crystal; space group; theory; remark; energy of mixing from BaS and BaSe in the Fm-3m structure [meV/atom]
ordered BaSe0.75S0.25; Pm-3m, No. 221; PBE+D3(BJ); doubtful: it includes the strain energy of another functional's geometry; 9.543
ordered BaSe0.5S0.5; P4/mmm, No. 123; revTPSS; -; 12.03